{"formula": "BaSi2 (barium disilicide)", "sg": "C2/m", "case": "(010) facet, 10.4 Å thick layer", "xc": "r²SCAN", "electronic density of states near the Fermi level (within about 0.2 eV) [states/eV per atom]": 0.224}
{"formula": "Ir4TiLa2Ge3", "sg": "P-4m2", "xc": "TASK", "remark": "doubtful: the average over energy may be far from the value at the Fermi level itself, and can even change the other way", "electronic density of states near the Fermi level (within about 0.4 eV) [states/eV per atom]": 0.576}
{"formula": "Sn4Si12C4Ge11P", "sg": "Cm", "xc": "AM05", "electronic density of states near the Fermi level (within about 0.4 eV) [states/eV per atom]": 0.114}
{"formula": "Cu2RuW", "sg": "P4/mmm", "xc": "r²SCAN", "bulk modulus B_0 [GPa]": 241}